Computed values

Compound  Method  Remark  Barrier height for electrons going from GaN to Dy<sub>2</sub>Sr<sub>2</sub>O<sub>5</sub> [eV]
Dy<sub>2</sub>Sr<sub>2</sub>O<sub>5</sub>/GaN insulator-semiconductor interface  r²SCAN with hybrid band edges  a learned potential made the glass; this method failed a lab check: barrier for electrons; 4f levels left out  1.141